Simulation summary

- Pb3Be2S5 (C2/m): N12 harmonic mean of the directional hole effective masses 2.804 m_e
- trigonal ThCu2Sb2 (P-3m1, trigonal), (0001)-plane biaxial strain: +2.25%: DFT-PBEsol atomic volume 23 Å3/atom
- orthorhombic Cu5AuSn2 (Amm2, orthorhombic), -2.25% biaxial strain in (001), no Poisson relaxation: DFT-PBEsol electronic density of states near the Fermi level (within about 0.2 eV) 0.247 states/eV per atom, strain energy per atom 15.22 meV per atom, average in-plane stress (σxx + σyy)/2 (tensile > 0) -7.525 GPa
- MgGeO3 (Pnma), on the lattice of MgSiO3: rigid-ion Morse (force field) polycrystalline shear modulus in the Voigt-Reuss-Hill approximation 155.9 GPa, VRH-averaged elastic modulus E 401.3 GPa, polycrystalline Poisson's ratio ν (Hill average) 0.287, aggregate compressional wave velocity VP 9.710 km s⁻¹, aggregate shear-wave velocity VS 5.303 km s⁻¹, θD from elastic constants 856.6 K [observed: unstrained MgGeO3 (ilmenite structure, R-3): longitudinal speed of sound = 7.97 km/s (polycrystal), transverse speed of sound = 4.21 km/s (polycrystal)]
- monoclinic Na2AuCoO4 (Pm, monoclinic), (100)-plane biaxial strain: -2%: DFT-PBEsol atomic volume 13 Å3/atom
- cubic Fe11Si5 (Pm-3m, cubic): MS-PBEl (remark: doubtful: it includes the strain energy of another functional's geometry) formation enthalpy -0.3 eV per atom
- rhombohedral HgInPS (R3m, rhombohedral): DFT (r2SCAN) atomic volume 26 Å3/atom
- monoclinic Mg3Y2Lu2Co2 (Pm, monoclinic): DFT (r2SCAN) ρ 5.749 g cm⁻³, avg. NN distance rNN 2.715 angstrom
- Nb4Ir3Pt (P2/m): DFT (r2SCAN) lattice parameter a 4.853 angstrom, lattice constant b 2.846 angstrom, unit-cell parameter c 9.399 angstrom, ρ 14.90 g cm⁻³, avg. NN distance rNN 2.792 angstrom, conventional unit-cell parameter β 101.1 degrees
- monoclinic Cr3Nb7 (C2/m, monoclinic): DFT-PBEsol lowest zone-center optical phonon frequency (negative if imaginary) 105.1 1/cm
- tetragonal NbCo2Al5 (I4/mmm, tetragonal): PET-OMat-S (machine-learned potential) lowest zone-center optical phonon frequency (negative if imaginary) 149.8 1/cm
- rhombohedral ZrHf3Se8 (R-3m, rhombohedral): rev-vdW-DF2 (remark: doubtful: the gap is so narrow that the bands may be inverted) effective mass of electrons 0.36 m_e